DFT results

| compound | system | functional | remark | result |
|---|---|---|---|---|
| (2×2) N-adatom reconstruction of InN(0001) (otherwise H-covered) | reaction NH2* + H* → NH3(g) (recombinative desorption) at an adatom and the nearest rest atom (N-H and In-NH2), 1.30 nm² cell | rev-vdW-DF2//r2SCAN+rVV10 | r2SCAN+rVV10 missed its lab check on barriers | activation energy barrier (E$_a$) 1.69 eV; reverse activation energy from the adsorbed products 0.29 eV |
| α-AlF$_3$(01$\bar{1}$2), 5c site | ligand transfer F* + Al(CH3)3 → CH3* + AlF(CH3)2, which hands CH3 to a top Al atom (originally bonded to 5 F), 1.92 nm² cell | HSE06-D3(BJ)//r2SCAN+rVV10 | r2SCAN+rVV10 missed its lab check on barriers; a lower path may exist; no saddle was found | intrinsic barrier from the adsorbed state 2.55 eV |
| bare Mo(110) | reaction C4H7O* → C3H7* + CO* at a full inhibitor layer of butanoic acid (bound by nPrCOOH → C4H7O* + O* + ½ H2; 3.9 per nm²), 1.54 nm² cell | rev-vdW-DF2//r2SCAN+rVV10 | r2SCAN+rVV10 missed its lab check on layers' densities and losses | kinetic barrier 1.41 eV |
| Ge(100)-(2×1), with one H on each dimer atom | etch step (*Ge)2(*GeH)GeH + H2O(g) + H2O(g) → (*Ge)2GeH(OH) + *GeH2 + H2O(g) (H2O breaking the Ge-Ge dimer bond, with a second H2O as the proton's relay), 1.28 nm² cell | HSE06-D3(BJ)//r2SCAN+rVV10 | r2SCAN+rVV10 missed its lab check on barriers | ΔE‡ relative to the adsorbed reactants 1.17 eV; transition-state energy relative to the separated reactants 0.64 eV; reverse activation energy relative to the adsorbed products 0.86 eV; overall reaction barrier, taken as the greatest climb from any state to a later one on the energy profile including desorption 1.17 eV |
| H-passivated Si$_{0.75}$Ge$_{0.25}$(001)-(2×1) strained to the Si lattice constant (−1.0%) | reaction SiCl2(g) + H* → SiHCl2* (insertion in a surface bond) at a surface Si atom, 2.36 nm² cell | HSE06-D3(BJ)//r2SCAN+rVV10 | not checked against measurements; one random arrangement of the alloy | forward reaction barrier from the adsorbed state 0.76 eV; transition-state energy relative to the separated reactants -0.18 eV; reverse barrier 1.99 eV; ΔE‡_overall, largest rise from any state to a subsequent one 0.76 eV |
| methylated amorphous SiO2 (a model of SiOCH), with 2.8 Si-CH3 and 1.4 OH per nm² | reaction Ru(chd)(CO)3 → Ru(chd)(CO)2* + CO (Ru(chd)(CO)3 = tricarbonyl(1,3-cyclohexadiene)ruthenium), 1.45 nm² cell | r2SCAN+rVV10 | this method missed its lab check on barriers; one patch of a glass that a learned potential made; the slab may have a lower form | transition-state energy relative to the adsorbed state 1.61 eV; transition-state energy relative to the separated reactants 0.92 eV |
| TiN(111), with a full layer of O in the places of the next N, and H on one O in three | reaction O-H* + MoOCl4 → O-MoCl4(OH)*, 0.93 nm² cell | rev-vdW-DF2//r2SCAN+rVV10 | r2SCAN+rVV10 missed its lab check on barriers; includes a rearrangement of the surface | transition-state energy relative to the adsorbed state 0.62 eV |
| bare GaSb(110) | reaction Te (adatom) + Sb (top layer) → Te (top layer) + Sb (adatom) (an adatom's exchange into the top layer), 1.58 nm² cell | RPBE//r2SCAN+rVV10 | not checked against measurements; a spin crossing wasn't calculated; a structure isn't fully relaxed; its electronic state is in doubt | activation barrier relative to an intermediate 0.91 eV; reverse activation energy from an intermediate 1.09 eV |